{"formula": "K2CuIrH6", "sg": "P-3m1", "xc": "r2SCAN+D3(BJ)", "calculated smallest direct gap [eV]": 2.043}
{"formula": "FeIr2Ni8", "sg": "C2/m", "xc": "GGA-PBEsol", "density of states within about 0.4 eV of the Fermi level [states/eV per atom]": 1.365, "spin polarisation near the Fermi level [%]": -18.84, "largest spin moment on one atom [μB]": 2.886}
{"formula": "Sc4Ni3PtSe14", "sg": "R-3m", "xc": "mBEEF", "remark": "doubtful: it includes the strain energy of another functional's geometry", "energy of mixing from Sc2Ni2Se7 and Sc2Pt2Se7 in the Fd-3m structure [meV/atom]": 3.322}
{"formula": "ordered Cu3Ta0.5Nb0.5Se4", "sg": "I-4m2", "xc": "r²SCAN", "lattice constant a [Å]": 8.011, "lattice constant c [Å]": 11.33}
{"formula": "Ti2GaN", "sg": "R3m", "case": "(11-20) surface, 4.4 Å film", "xc": "BEEF-vdW", "work function [eV]": 3.75}
{"formula": "(0001)-oriented TaCo2Ni surface", "sg": "R-3m", "case": "12.3 Å thin film", "xc": "HSE", "density of states within about 0.2 eV of the Fermi level [states/eV per atom]": 0.227, "spin polarisation near the Fermi level [%]": 6.26, "largest spin moment on one atom [μB]": 1.482}
{"formula": "Mg3RuPd2In2Ge", "sg": "Amm2", "xc": "GGA-PBEsol", "longitudinal speed of sound in a polycrystal [km/s]": 4.574, "transverse speed of sound in a polycrystal [km/s]": 2.336, "elastic Debye temperature [K]": 300.8}
{"formula": "CsScS2", "sg": "P63/mmc", "case": "(11-20) surface, 3.8 Å film", "xc": "HSE", "calculated band gap [eV]": 3.83}
{"formula": "rhombohedral chromium trichloride", "sg": "R-3", "case": "two-dimensional (2D) nanosheet, 1L", "xc": "r2SCAN+rVV10", "mean distance to the nearest neighbour [Å]": 2.345, "height between the outermost atoms [Å]": 2.674, "lattice constant a [Å]": 5.955}
{"formula": "(001)-oriented Mg5TiIr6 surface", "sg": "Immm", "case": "13.0 Å thin film", "xc": "HSE", "density of states within about 0.2 eV of the Fermi level [states/eV per atom]": 0.306}
{"formula": "WPd12In3", "sg": "P4/mmm", "case": "neutral V_{Pd} (site 3 of 5), 32 atoms per supercell, pure elements as reference", "xc": "HSE", "remark": "doubtful: it includes the strain energy of another functional's geometry", "formation energy [eV]": 1.52}
{"formula": "Sr3Cu2Ge3", "sg": "Cmcm", "xc": "GGA-PBEsol", "remark": "doubtful: it relaxed to a cell whose proportions differ from the given one's by over 8%", "density of states within about 0.4 eV of the Fermi level [states/eV per atom]": 0.515}
{"formula": "Ti2Co3Ge", "sg": "P6_3/mmc", "case": "As_{Ge}, 1 out of 6", "xc": "r²SCAN", "density of states within about 0.4 eV of the Fermi level [states/eV per atom]": 1.020}
{"formula": "LMP", "sg": "Cmcm", "case": "neutral V_{P}, 28 atoms per supercell, pure elements as reference", "xc": "BLYP", "remark": "not the ground state; doubtful: it includes the strain energy of another functional's geometry", "formation energy [eV]": 5.62}
{"formula": "La2Ag3InAl4", "sg": "P-4m2", "case": "Li_{Ag} (5-fold site), 1 out of 12", "xc": "GGA-PBEsol", "substitution energy [eV]": 0.82}
{"formula": "Ir2NiCu2Al3", "sg": "Cmm2", "case": "neutral N interstitial, 32-atom cell, from the pure elements", "xc": "BLYP", "remark": "doubtful: it includes the strain energy of another functional's geometry", "formation energy [eV]": 1.61}
{"formula": "(001)-oriented diiron phosphide surface", "sg": "Pnma", "case": "12.9 Å thin film", "xc": "rMS-RPBEl", "work function [eV]": 4.18}
{"formula": "PtTe", "sg": "R-3m", "case": "Ta substituting for Pt, 1 in 14", "xc": "r²SCAN", "density of states within about 0.4 eV of the Fermi level [states/eV per atom]": 0.436}
{"formula": "ZrSnS4", "sg": "C2/m", "case": "two-dimensional (2D) nanosheet, 2-layer", "xc": "rVV10", "electron affinity [eV]": 5.57}
{"formula": "Cu2ZnBr4", "sg": "I-42m", "case": "(101) surface, 14.9 Å film", "xc": "EV93", "electron affinity [eV]": 3.13}
{"formula": "Al4HfZr2C6", "sg": "R3m", "case": "neutral V_{Hf}, 52-atom simulation cell", "xc": "r2SCAN+SOC", "density of states within about 0.4 eV of the Fermi level [states/eV per atom]": 0.262}
{"formula": "2H-tantalum(IV) sulfide", "case": "O_{S}, 1 out of 16", "xc": "HSE06+D3(BJ)", "remark": "doubtful: the cells may differ in a second way, such as a distortion that only some of them made, so their differences needn't come from the stated change", "density of states within about 0.4 eV of the Fermi level [states/eV per atom]": 0.447}
{"formula": "MnFeAl2", "sg": "Fm-3m", "xc": "DFT-LDA", "density of states within about 0.2 eV of the Fermi level [states/eV per atom]": 1.194, "mean Fermi velocity [10⁵ m/s]": 2.255, "spin polarisation near the Fermi level [%]": -82.76, "largest spin moment on one atom [μB]": 1.892}
{"formula": "Ti5Cu3Al2", "sg": "P3m1", "case": "neutral V_{Cu} (site 1 of 3), 40-atom simulation cell", "xc": "r²SCAN", "mean outward shift of the defect site's first shell of neighbours [Å]": -0.030, "largest shift of a host atom [Å]": 0.144}
{"formula": "Y2MnAuC", "sg": "P4/mmm", "case": "O_{C}, 1 out of 6", "xc": "SOGGA", "remark": "doubtful: it includes the strain energy of another functional's geometry", "substitution energy [eV]": -4.57}
{"formula": "(10-10)-oriented CsSnBi surface", "sg": "P6_3mc", "case": "11.9 Å thin film", "xc": "N12", "remark": "doubtful: it includes the strain energy of another functional's geometry", "surface energy [J/m²]": 0.32}
{"formula": "ordered Sc0.2In0.6Ga0.2N", "sg": "R3m", "xc": "r²SCAN", "hole mass (harmonic mean over directions) [m_e]": 0.573}
{"formula": "(010)-oriented PdNiAu2Sn6 surface", "sg": "P2_1/c", "case": "12.8 Å thin film", "xc": "N12", "work function [eV]": 3.93}
{"formula": "SrCu7O12", "sg": "Im-3", "case": "C_{O}, 1 out of 24", "xc": "HSE", "remark": "doubtful: the cells may differ in a second way, such as a distortion that only some of them made, so their differences needn't come from the stated change", "substitution energy [eV]": -0.78}
{"formula": "InAlAsSb", "sg": "R3m", "case": "(11-20) surface, 8.6 Å film", "xc": "HSE", "mean distance to the nearest neighbour [Å]": 2.599, "distance between the film's outermost nuclei [Å]": 7.707, "shortest distance between two atoms [Å]": 2.454}
{"formula": "NbW2", "sg": "P2_1/m", "xc": "HSE", "volume [Å³ per atom]": 16.4}
{"formula": "(10-10)-oriented Sc3Pt2Ag3 surface", "sg": "P-62m", "case": "12.5 Å thin film", "xc": "SG4", "work function [eV]": 3.54}